Simulation summary

With harmonic transition-state theory on rev-vdW-DF2, we obtain for *BHN(C(CH3)(NCH3))(CH3) → *BN(C(CH3)(NCH3))(CH3) + *H over Ru(10-15) (remark: this method missed its lab check on barriers) a log₁₀(k_−1/s⁻¹), reverse step, per site with θ = 1 for each reacting adsorbate, T = 300 °C of 7.9. Calculations on the elementary step N2H4* + F* ⟶ NH2NH* + HF* on F-precovered Mo(110) at 10.7 F per nm² (supercell area of 1.12 nm²) with harmonic transition-state theory on RPBE//rev-vdW-DF2 (remark: an adsorbed state may be short-lived; the layer has a lower arrangement that the search missed; the layer rearranges into a higher form than its reference, and a lower one may exist) yield a log₁₀(k_−1/s⁻¹), reverse step, per site with θ = 1 for each reacting adsorbate, T = 300 °C of 5.5. Calculations on the surface reaction SiIN(CH3)2(a) → SiN(CH3)2(a) + I(a) on the Si termination of hexagonal MoSi2(10-11) with harmonic transition-state theory on RPBE//rev-vdW-DF2 (remark: the surface itself rearranges; the saddle has no imaginary mode on a rigid slab) yield a log₁₀(k_−1/s⁻¹), reverse step, per site with θ = 1 for each reacting adsorbate, T = 300 °C of 3.4. With harmonic transition-state theory on RPBE//rev-vdW-DF2, we obtain for the reaction SiH3I* → SiH3* + I* on Si-terminated C54-TiSi2(111) precovered with 15.4 Si per nm² (1.36 nm² cell) (remark: the surface itself rearranges; the layer rearranges into a lower form than its reference; the layer is metastable) a log₁₀(k_−1/s⁻¹), reverse step, per site with θ = 1 for each reacting adsorbate, T = 300 °C of -3.4. With harmonic transition-state theory on RPBE//rev-vdW-DF2, we obtain for CH3Cl* → CH3* + Cl* on Ni/Si-terminated NiSi(111) a log₁₀(k_−1/s⁻¹), reverse step, per site with θ = 1 for each reacting adsorbate, T = 300 °C of -11.1 and a reactive sticking coefficient at 300 °C (log10) of -6.4. With harmonic transition-state theory on RPBE//rev-vdW-DF2, we obtain for the reaction CH3F* → CH3* + F* on Ir(111) (remark: only an estimate, as no saddle converged) a log₁₀(k_−1/s⁻¹), reverse step, per site with θ = 1 for each reacting adsorbate, T = 300 °C of -0.4 and a reactive sticking coefficient at 300 °C (log10) of -15.1. Calculations on the reaction RhCp(CO)2* + O* → Rh(cyclo[CCHCHCHCH])(CO)2* + OH* on Rh(111) with harmonic transition-state theory on RPBE//rev-vdW-DF2 (remark: a ligand is bound by another atom than usual) yield a log₁₀(k_−1/s⁻¹), reverse step, per site with θ = 1 for each reacting adsorbate, T = 300 °C of 3.6. Calculations on cleavage of hydrogen from surface-bound CH3C(CH2)CH3, with CH3C(CH)CH3 and H both staying adsorbed, on TaSi2(10-12) terminated by silicon with harmonic transition-state theory on RPBE//rev-vdW-DF2 yield a log₁₀(k_−1/s⁻¹), reverse step, per site with θ = 1 for each reacting adsorbate, T = 300 °C of 4.6 and a reactive sticking coefficient at 300 °C (log10) of -12.2.